Within optB86b-vdW, Pb6S2TeSe3 (Amm2) (remark: doubtful: the cell and its end members may not have kept one structure) is found to have an excess enthalpy over a mechanical mixture of I4/mmm Pb3SSe2 and I4/mmm Pb3STe2 of 13.45 meV atom⁻¹.